Computed values

formula & case & theory & remark & result \\
\hline
periclase (MgO) & N–H complex (N_{O}–Hᵢ), charge +1, spin 1/2, about Cs symmetry, nucleus: O with 6 Mg at 2.07 to 2.16 Å, 2.93 Å from the atom with the most spin, mean of 2 alike & r2SCAN on HSE06 geometries & in a test radical the isotropic part was over 25% off the all-electron value & a_iso(¹⁷O) -11.4 MHz; ¹⁷O anisotropic hfi parameter (A∥ − a)/2 -12.1 MHz \\
bare hexagonal La2O3(0001) & ordered monolayer of the amine C10H6F17N (R-NH2 → RNH2*, R = 1H,1H,2H,2H-perfluorodecyl), 3.74 molecules per nm², 2 per cell & rev-vdW-DF2 & this kind of calculation missed its lab check; such tilts were far too large & mean chain tilt from the substrate normal 27 degrees \\